Simulation summary

BiFeO3 (P213) was studied in r2SCAN+U, where its net magnetization after relaxing the spin orientations equals 0.00 T and its net magnetic moment per magnetic atom with unconstrained spin directions equals 0.00 Bohr magnetons.